An O atom (bonded to 2 Ga and 1 Zn; 3.16 Å from the defect) at interstitial H (charge -1; as a hydroxyl; nearest metals Ga at 2.5 Å, Ga at 2.6 Å, Zn at 2.6 Å, Zn at 2.9 Å and Zn at 3.4 Å) in amorphous Ga-Zn oxide (Ga:Zn = 1:1) was studied in r2SCAN meta-GGA (remark: such values missed their lab check; a learned potential made the glass; metals trap two of the electrons; includes a lasting rearrangement of the glass), where its NQCC C_Q for ¹⁷O equals 4.22 MHz and its quadrupolar asymmetry equals 0.86.